compound & space group & functional & C$_{44}$ [GPa] \\
\hline
Ta$_2$VN$_3$ & P$\bar{6}$ & PET-OMAD-S (machine-learned potential) & 189.9 \\